Simulation summary

Sb2Te3 (Pnma), sheet, 1 ML; optB86b-vdW; ionization energy 4.92 eV
niobium oxide (Nb2O5) (Pmmn), (010) slab, film 12.9 angstroms in thickness; PBEsol; ionization energy 5.80 eV [observed: Nb2O5 (phase not stated): ionisation energy = 7.79 eV]
sodium sulfide (NaS2) (I-42d), (110) slab, film 6.9 angstroms in thickness; HSE06@PBE; ionization energy 6.03 eV
magnesium carbide (MgC2) (I4/mmm), (001) slab, film 8.4 angstroms in thickness; PBE; ionization energy 6.81 eV